DFT results

| Compound | Case | Theory | Remark | Molecular adsorption energy, E(surface + molecule) − E(surface) − E(molecule) [eV] |
|---|---|---|---|---|
| amorphous SiO2 surface bearing 4.1 OH groups per nm² | (cyclopentadienyl)tris(dimethylamido)hafnium adsorbed on a full inhibitor layer of acetic acid (bound by AcOH + OH* → C2H3O2* + H2O; 3.4 per nm²), less one molecule per cell,, 1.45 nm² cell | r2SCAN+rVV10 | not checked against measurements; one patch of a glass that a learned potential made; the slab has a lower form | -0.92 |
| bare (110) face of tungsten | TaCl5 adsorbed on a full inhibitor layer of butanethiol (bound by BuSH → C4H9* + S* + ½ H2; 2.7 per nm²), 1.48 nm² cell | r2SCAN+rVV10 | not checked against measurements; it binds more strongly between the inhibitors | -0.85 |